film of monoclinic Pt₃Si(110) on monoclinic Ni₃Sn₄(100) / r2SCAN+rVV10 / work per unit area to separate the interface into two free surfaces: 2.96 J m-2 / shortest nearest-neighbour distance across the interface: 2.21 Å / work function of Pt₃Si minus that of Ni₃Sn₄: 1.07 eV
Os(0001)/Mo-ended Mo₃Si(110) (A15 type) / r2SCAN+rVV10 / reversible work per unit area to separate the interface into two free surfaces: 5.12 J m-2 / work of adhesion (capped at twice the metal surface energy): 5.12 J m-2 / Young's contact angle: 66 ° / metal–substrate distance: 1.82 Å
film of fcc Pd(111) on orthorhombic TiGe₂(111) / r2SCAN+rVV10 / work per unit area to separate the interface into two free surfaces: 3.57 J m-2 / shortest nearest-neighbour distance across the interface: 2.28 Å / work function of Pd minus that of TiGe₂: 0.79 eV
film of cubic SrF₂(111) on orthorhombic Ag₂BaSnS₄(010) / r2SCAN+rVV10 / work per unit area to separate the interface into two free surfaces: 0.32 J m-2 / shortest nearest-neighbour distance across the interface: 2.74 Å / interface dipole: -0.55 eV
CuAu(101)/RuSi(110) (caesium chloride type) / r2SCAN+rVV10 / reversible work per unit area to separate the interface into two free surfaces: 2.70 J m-2 / work of adhesion (capped at twice the metal surface energy): 2.70 J m-2 / metal–substrate distance: 2.19 Å
film of tetragonal Zr₉S₂(110) on perovskite KTaO₃(110) / r2SCAN+rVV10 (remark: this method failed a lab check: work of separation) / work per unit area to separate the interface into two free surfaces: 2.21 J m-2
film of rhombohedral Bi₃Se₄(0001) on orthorhombic NiSi(111) / r2SCAN+rVV10 / work per unit area to separate the interface into two free surfaces: 1.48 J m-2 / shortest nearest-neighbour distance across the interface: 2.29 Å / work function of Bi₃Se₄ minus that of NiSi: 0.16 eV
film of hexagonal HfB₂(0001) on α-Al(111) / r2SCAN+rVV10 / work per unit area to separate the interface into two free surfaces: 3.63 J m-2 / shortest nearest-neighbour distance across the interface: 2.72 Å / work function of HfB₂ minus that of Al: 0.73 eV
film of cubic BaSnO₃(100) on rock-salt LiF(100) / r2SCAN+rVV10 / work per unit area to separate the interface into two free surfaces: 1.22 J m-2 / shortest nearest-neighbour distance across the interface: 2.15 Å / interface dipole: 0.30 eV
Fm-3m Ag(111) on Pm-3m ThRh3(111) / r2SCAN+rVV10 / work per unit area to separate the interface into two free surfaces: 2.80 J m-2 / shortest nearest-neighbour distance across the interface: 2.82 Å / work function of Ag minus that of ThRh₃: 0.53 eV
film of tetragonal TiAl(110) on tetragonal Pb₂ZrTiO₆(110) [perovskite (100)] / r2SCAN+rVV10 (remark: this method failed a lab check: work of separation) / work per unit area to separate the interface into two free surfaces: 2.08 J m-2
film of SnSe(100) (Pnma) on cubic BN(110) / r2SCAN+rVV10 / work per unit area to separate the interface into two free surfaces: 0.37 J m-2 / shortest nearest-neighbour distance across the interface: 3.10 Å / interface dipole: -0.13 eV
film of cubic InP(110) on tetragonal CuGaTe₂(110) / r2SCAN+rVV10 / reversible work per unit area to separate the interface into two free surfaces: 1.32 J m-2 / smallest atom-to-atom distance between the two slabs: 2.22 Å / interface dipole: -0.01 eV
Ta(110) on C-ended Ti3AlC(111) (antiperovskite structure) / r2SCAN+rVV10 / reversible work per unit area to separate the interface into two free surfaces: 5.41 J m-2 / work of adhesion (capped at twice the metal surface energy): 5.41 J m-2 / Young's contact angle: 27 ° / metal–substrate distance: 1.23 Å
Pnma Ca2SiO4(100) on Pmn21 Cu2MgSiSe4(110) / r2SCAN+rVV10 / work per unit area to separate the interface into two free surfaces: 0.97 J m-2 / shortest nearest-neighbour distance across the interface: 2.11 Å / interface dipole: -2.87 eV
film of tetragonal Y₂BiO₂(001) on monoclinic HfSe₃(001) / r2SCAN+rVV10 (remark: this method failed a lab check: work of separation) / work per unit area to separate the interface into two free surfaces: 2.44 J m-2